Boltzmann equation in r2SCAN predicts that Tl<sub>3</sub>TmU<sub>5</sub>O<sub>18</sub> (space group P-1) (temperature: 300) has a mean phonon thermal conductivity at 300 K calculated with the r2SCAN functional of 3.05 W/m·K, a lowest directional κ<sub>L</sub> at 300 K (r2SCAN, phonon BTE) of 2.82 W/m·K, a lattice thermal conductivity anisotropy ratio κ<sub>max</sub>/κ<sub>min</sub> at 300 K (BTE, r2SCAN) of 1.23 and a mean relative phonon linewidth at 300 K (r2SCAN) of 3.4 %.
Boltzmann equation in r2SCAN gives TiSnO<sub>4</sub> (space group P2/c) a mean phonon thermal conductivity at 300 K calculated with the r2SCAN functional of 11.7 W/m·K.
Boltzmann equation in r2SCAN gives Cs<sub>3</sub>LuSc<sub>2</sub>O<sub>6</sub> (space group Pna2<sub>1</sub>) (temperature: 300) a mean phonon thermal conductivity at 300 K calculated with the r2SCAN functional of 0.86 W/m·K, a lowest directional κ<sub>L</sub> at 300 K (r2SCAN, phonon BTE) of 0.75 W/m·K, a lattice thermal conductivity anisotropy ratio κ<sub>max</sub>/κ<sub>min</sub> at 300 K (BTE, r2SCAN) of 1.29, a mean relative phonon linewidth at 300 K (BTE, r2SCAN) of 7.4 % and a proportion of κ<sub>L</sub> due to wave-like phonon tunnelling at 300 K (Boltzmann equation, r2SCAN) of 58 %.
Boltzmann equation in r2SCAN gives hexagonal Y<sub>2</sub>O<sub>2</sub>S (space group P-3m1) (temperature: 300) a mean phonon thermal conductivity at 300 K calculated with the r2SCAN functional of 15.9 W/m·K, a lowest directional κ<sub>L</sub> at 300 K (r2SCAN, phonon BTE) of 12.54 W/m·K, a lattice thermal conductivity anisotropy ratio κ<sub>max</sub>/κ<sub>min</sub> at 300 K (BTE, r2SCAN) of 1.40, a mean relative phonon linewidth at 300 K (BTE, r2SCAN) of 1.1 % and a proportion of κ<sub>L</sub> due to wave-like phonon tunnelling at 300 K (Boltzmann equation, r2SCAN) of 1 %.
Boltzmann equation in r2SCAN gives RbAgF6 (space group R-3) (temperature: 300) a mean phonon thermal conductivity at 300 K calculated with the r2SCAN functional of 0.79 W/m·K, a lowest directional κ<sub>L</sub> at 300 K (r2SCAN, phonon BTE) of 0.68 W/m·K, a lattice thermal conductivity anisotropy ratio κ<sub>max</sub>/κ<sub>min</sub> at 300 K (BTE, r2SCAN) of 1.49, a mean relative phonon linewidth at 300 K (BTE, r2SCAN) of 6.9 % and a proportion of κ<sub>L</sub> due to wave-like phonon tunnelling at 300 K (Boltzmann equation, r2SCAN) of 23 %.
Boltzmann equation in r2SCAN gives Ra<sub>2</sub>IBrF<sub>2</sub> (space group P4mm) (temperature: 300) a mean phonon thermal conductivity at 300 K calculated with the r2SCAN functional of 1.08 W/m·K.
Boltzmann equation in r2SCAN predicts that Ba<sub>2</sub>Mg(BO<sub>3</sub>)<sub>2</sub> (space group R-3m) (temperature: 300) has a mean phonon thermal conductivity at 300 K calculated with the r2SCAN functional of 3.22 W/m·K, a lowest directional κ<sub>L</sub> at 300 K (r2SCAN, phonon BTE) of 2.22 W/m·K, a lattice thermal conductivity anisotropy ratio κ<sub>max</sub>/κ<sub>min</sub> at 300 K (BTE, r2SCAN) of 1.68, a mean relative phonon linewidth at 300 K (BTE, r2SCAN) of 2.7 % and a proportion of κ<sub>L</sub> due to wave-like phonon tunnelling at 300 K (Boltzmann equation, r2SCAN) of 11 %.
Boltzmann equation in r2SCAN gives sulvanite Cu3VS4 (space group P-43m) (temperature: 300) a mean phonon thermal conductivity at 300 K calculated with the r2SCAN functional of 8.8 W/m·K, a lowest directional κ<sub>L</sub> at 300 K (r2SCAN, phonon BTE) of 8.78 W/m·K, a lattice thermal conductivity anisotropy ratio κ<sub>max</sub>/κ<sub>min</sub> at 300 K (BTE, r2SCAN) of 1.00, a mean relative phonon linewidth at 300 K (BTE, r2SCAN) of 1.7 % and a proportion of κ<sub>L</sub> due to wave-like phonon tunnelling at 300 K (Boltzmann equation, r2SCAN) of 1 %.